compound; functional; renormalized bandgap at 300 K with phonons from r²SCAN [eV]
stannite-type Cu2CdSiTe4; HSE06's gap, shifted by Allen-Heine-Cardona theory (r2SCAN) and a learned potential's expansion (of a structure that only it relaxed); 1.23